According to PBE+D3(BJ), In2S2Te (I4/mmm) has a formation energy of -0.19 eV per atom.

At the r²SCAN level, CsRbIn2Cl6 (F-43m) shows a formation energy of -1.68 eV per atom.